First-principles data

TaVW2 [Pmmm] / r2SCAN meta-GGA / volume: 15.8 Å3/atom
hexagonal ZrReS2Se2 [P-6m2, hexagonal] / rev-vdW-DF2 / volume: 21.3 Å3/atom
MgZnO2 [P3m1], +1.6% uniaxial strain along [0001] / rigid-ion Morse (force field) / volume: 11.9 Å3/atom
orthorhombic Ga3AlP4 [Amm2, orthorhombic], at p = 3 GPa / SevenNet-l3i5 (machine-learned potential) / volume: 20.1 Å3/atom